amorphous HfO2 with 6.7 OH per nm², carrying the product of O-H* + RuCp2 → O-Ru(C5H5)* + CpH, reaction Ru(C5H5)* + H2 → RuH* + CpH, simulation cell cross-section 1.19 nm² by r2SCAN+rVV10 (remark: not checked against measurements; a structure isn't fully relaxed; one patch of a glass that a learned potential made; the reference surface relaxed to a lower form) → reaction energy to the fully separated products, referenced to the separated reactants 3.59 eV
reaction AlCpCl2* → AlCl2* + (Cp)* on Al-terminated RuAl(100) by harmonic transition-state theory on optB88-vdW//rev-vdW-DF2 (remark: the same calculation in rev-vdW-DF2 missed its lab check on barriers; the saddle has no imaginary mode on a rigid slab; close to its periodic image, so may depend on the cell's size; the saddle is mainly another motion than the bond's breaking) → log10 of the forward rate coefficient in s⁻¹ at 200 °C 4.4, log10 of the forward rate coefficient in s⁻¹ at 300 °C 5.7, log10 of the forward rate coefficient in s⁻¹ at 400 °C 6.6, log10 of the site-normalized backward rate constant in s⁻¹ at unit coverages, 300 °C 8.4, log10 of the reactive uptake coefficient per gas-surface collision at T = 300 °C 0.0
gaseous AlBrI2, name: bromodiiodoaluminium by ωB97X-D3(BJ) → harmonic normal-mode frequency no. 1 of 6 counted from the lowest 68 cm-1, harmonic normal-mode frequency no. 2 of 6 counted from the lowest 77 cm-1, harmonic normal-mode frequency no. 3 of 6 counted from the lowest 157 cm-1, harmonic normal-mode frequency no. 4 of 6 counted from the lowest 193 cm-1, harmonic normal-mode frequency no. 5 of 6 counted from the lowest 468 cm-1, harmonic normal-mode frequency no. 6 of 6 counted from the lowest 501 cm-1
F-43m InAs host with carbon incorporated at 1.56% of the arsenic lattice positions (2.8×10²⁰ cm⁻³), neutral dopant repeated periodically, cell clamped at the dopant-free r2SCAN+rVV10 lattice, SO coupling ignored by TASK on r2SCAN geometries (remark: the same calculation in HSE06 missed its lab check) → calculated ΔEg on doping (host-like band edges) -0.056 eV
M-phase (P21/c) ZrO₂ (-111) film with 5 layers of metal ions and vacuum on both sides, HF adsorbed on both faces, 4 per 44 Å² on each by r2SCAN+rVV10 (remark: not checked against measurements) → diagonal component of the surface stress tensor along the 6.76 Å cell edge (tension positive) -0.67 N/m, tension-positive surface stress at right angles to the cell's 6.76 Å side -0.39 N/m, shear surface stress along the 6.76 Å cell edge (absolute value) 0.65 N/m
Al- and V-codoped o-ZrO₂ (Pca2₁), Al at 9.38% and V at 9.38% of the cation sublattice, cell and ions relaxed to zero stress, single Zr₂₆Al₃V₃O₆₄ SQS cell, single-domain state, 1 along the long axis, 3 along P measured from the fluorite phase by DFT (PBEsol) (remark: not checked against measurements; uncertain, as one strain is very soft; functionals disagree widely) → d33 2.1 pm/V
tetragonal (P42/nmc) Hf0.5Zr0.5O2 with La on 6.25% of the cation sites and compensating vacancies on 1.56% of the O sites, clamped to the polar phase's (111) plane at +1% biaxial strain, in its own lowest orientation, one quasi-random Hf15Zr15La2O63 cell by DFT (r2SCAN) (remark: not checked against measurements; the tetragonal cell is distorted, and is tetragonal only on average) → shortest cell edge in the pseudocubic setting 5.127 Å, median of the three pseudocubic lattice parameters 5.150 Å, longest edge of the pseudocubic cell 5.255 Å
L21 LaAg₂In, cell and coordinates from the r²SCAN meta-GGA by HSE06 + Boltzmann transport with a constant mean free path (remark: the same calculation in r2SCAN missed its lab check; the lattice has imaginary phonons at 295 K in one or more functionals) → Hall carrier concentration nH at 295 K (from the magnitude of the mean RH) 1.52 ×10²² cm⁻³, 295 K Hall mobility per nm of MFP 2.05 cm² V⁻¹ s⁻¹
gas-phase dissociation TaCl4(SMe)⁻ → TaCl4 + SMe⁻ by ωB97M-V//ωB97X-D3(BJ) (remark: not checked against measurements) → E_diss at 0 K 3.42 eV
Al(Me-amd)(CH3) adsorbed on Ru(10-15), Me-amd: N,N'-dimethylacetamidinate by rev-vdW-DF2 (remark: some starts fell apart, so it may be short-lived) → net charge of the adsorbed species by Bader analysis 0.80 e, Δφ on adsorption at 1.35 nm² per adsorbate -1.13 eV, highest harmonic vibrational frequency of the adsorbate 3057 cm-1
product complex of the gas-phase reaction RuCp2 + Si(CH3)(OSiH3)3 → Ru(CH3)Cp + Si(OSiH3)3(cyclo[CHCHCHCHCH]), singlet; second reactant: a molecular model of a methyl; surface modeled: a low-k organosilicate by PBE0-D3(BJ)//ωB97X-D3(BJ) (remark: not checked against measurements) → enthalpy at 298 K with respect to the infinitely separated reactants 194.1 kJ mol⁻¹
Al atom dissolved interstitially in amorphous Zr₂Al₂O₇, q = +3, mean over supercells by RPA on r2SCAN's orbitals (remark: not checked against measurements; a learned potential made the glass; from 1 of 2 cells) → correction to the r2SCAN migration barrier, 10 Å from the minimum-energy site -0.05 eV
β-Ga2O3 (C2/m) with Si on 8.33% of the Ga sites (3.2×10²¹ cm⁻³), periodic array of neutral dopants, site beside 4 O, at the undoped r2SCAN lattice, no spin-orbit coupling by LAK on r2SCAN geometries (remark: not checked against measurements) → rigid-band EF − E_CBM of the pure host at equal electron concentration 1.880 eV, N(EF) of the undoped host with rigid bands filled to the same electron concentration 3.6e+21 per eV per cm³
InGaZnO₄ in a low-density amorphous state at 4.75 g/cm³, In atom (bonded to 5 O; 3.87 Å from the defect) at an O vacancy holding one H (charge -1; as H on metal; the missing O was bonded to 1 In, 1 Ga and 1 Zn; nearest metals Zn at 1.6 Å, Ga at 2.0 Å, In at 2.5 Å, Ga at 3.2 Å and Zn at 3.7 Å) by HSE06 on r2SCAN geometries (remark: such values missed their lab check, which had only other elements; a learned potential made the glass; metals trap two of the electrons, and in HSE06 such forms are almost never as stable as charge +1) → C_Q(¹¹⁵In) -217 MHz
the reaction Al(N(CH3)2)* → Al* + N(CH3)2* on Al/Ni-terminated NiAl(110) precovered with 6.4 O per nm², 0.94 nm² cell by harmonic transition-state theory on RPBE//rev-vdW-DF2 (remark: the surface itself rearranges; the search may have missed a lower arrangement of the layer) → log10 of the forward rate coefficient in s⁻¹ at 200 °C -6.0, log10 of the forward rate coefficient in s⁻¹ at 300 °C -2.9, log10 of the forward rate coefficient in s⁻¹ at 400 °C -0.7, log10 of the site-normalized backward rate constant in s⁻¹ at unit coverages, 300 °C 9.1
Langmuir–Hinshelwood step cyclo[C(CHCH₂)CHCHCHCH](a) + O(a) → cyclo[C(CHCH)CHCHCHCH](a) + OH(a) over Rh(111) by optB88-vdW//rev-vdW-DF2 (remark: not checked against measurements) → surface reaction energy ΔE, each adsorbate in its own cell 0.36 eV
wurtzite-structure Al₀.₇₅Sc₀.₂₅N with 16.7% of its cation sites occupied by La, relaxed lattice parameters and positions (zero stress), one Al₂₈Sc₁₂La₈N₄₈ SQS, no configurational averaging by HSE06 on r2SCAN+rVV10 geometries (remark: this method missed its lab check) → calculated band-gap energy (counting any defect levels) 3.28 eV
gas-phase ligand exchange Ru(C2H5)Cp(CO)2 + Si2H6 → RuHCp(CO)2 + CH3CH2SiH2SiH3 by PBE0-D3(BJ)//ωB97X-D3(BJ) (remark: not checked against measurements) → reaction enthalpy ΔHr (298 K) -63.9 kJ mol⁻¹
the reaction Rh(C2H4)2Cp(g) → Rh(s) + 23/4 C(s) + 13/4 CH4(g) by RPBE//rev-vdW-DF2 (remark: this method missed its lab check, putting depositions too far uphill) → reaction energy (electronic) -3.99 eV, free energy of reaction, ΔGr, at 200 °C and a partial pressure of 1 bar for each gas -5.27 eV, free energy of reaction, ΔGr, at 300 °C and a partial pressure of 1 bar for each gas -5.51 eV, free energy of reaction, ΔGr, at 400 °C and a partial pressure of 1 bar for each gas -5.74 eV
non-crystalline In-Zn oxide of metal composition In:Zn = 1:1, In atom (with a share of the trapped electrons; neighbours O at 2.04, 2.42 and 2.43 Å; H at 2.35 Å; nearest metal In at 2.82 Å; 2.22 Å from the defect) at an O vacancy holding one H (charge -1; as H on metal; the missing O was bonded to 1 In and 3 Zn; nearest metals Zn at 1.8 Å, Zn at 2.1 Å, In at 2.2 Å, Zn at 2.4 Å and Zn at 3.3 Å) by DFT (r2SCAN) (remark: not checked against measurements; a learned potential made the glass; it may ionize in a larger cell; metals trap two of the electrons, and in HSE06 such forms are almost never as stable as charge +1; without the cell's charged background, about 0.2 eV higher per unit of positive charge; with the core hole its sign may differ) → initial-state ΔBE(In 1s) vs. the In mean in the defect-free film 0.64 eV, In 1s binding energy shift in the initial-state approximation, relative to the same atom without the defect 0.49 eV
alpha-quartz SiO2 (space group P3221), Sn on Si's site next to interstitial Cu, charge +1, atom: Cu with 2 O at 1.89 to 1.92 Å, part of the defect by PBEsol ΔSCF on r2SCAN geometries (remark: such values missed their lab check, which had only other elements) → Cu 2p core-level binding energy shift relative to interstitial Cu in charge state +1 -0.12 eV
hydroxylated alpha-phase Al₂O₃ (0001) with 15.3 × 10¹⁴ bridging OH groups per cm², W atom (in F5W; bonded to 5 F, and to O of the surface) of the adsorbed product of the step O-H* + WF6 → O-WF5* + HF, adsorbed at an areal density of 0.73/nm² by HSE06 ΔSCF on r2SCAN+rVV10 geometries (remark: its lab check passed, but had no case like this; its calibration, in a metal, may not carry over; the product may have lower forms; less sure, as electrons probably drifted into a level that the hole pulls down; functionals disagree widely; less sure for a transition metal in a compound) → W 4f7/2 XPS binding energy referred to the vacuum level of the surface before adsorption and calibrated to a single measured peak 42.05 eV
bare Cu(111) slab, surface Cu atom (bonded to 9 Cu, and to Si of the adsorbate; level with the adsorbate-free surface's top heavy atom) beside reacted SiMeCl3 (split into CH3Cl2Si (on Cu) and Cl (on Cu)), adsorbed at an areal density of 1.14/nm² by r2SCAN+rVV10 (remark: other products may be lower) → shortest Cu-Cu bond distance 2.48 Å, d_max(Cu–Cu) 2.55 Å, interatomic distance of the Cu-Si bond (substrate to adsorbate) 2.25 Å
the aqueous reaction HCl + Ti(OH)3(OHf(OH)3) → HfCl(OH)3 + Ti(OH)4, undissociated molecules at 1 mol/L in pure water, no explicit solvent by r2SCAN-D4/SMD//B3LYP-D4 (remark: checked against only a few measurements) → ΔrG(25 °C) -27.7 kJ mol⁻¹